DFT results

| Compound | System | Theory | Remark | log10 k for the surface reaction of the adsorbed reactant (k in s⁻¹, 300 °C) |
|---|---|---|---|---|
| α-cristobalite SiO2(101) with 4.9 single silanols per nm² | reaction OH* + phenol → OPh* + H2O (surface group's replacement), 1.63 nm² cell | transition-state theory on RPBE//r²SCAN+rVV10 | not checked against measurements | -3.5 |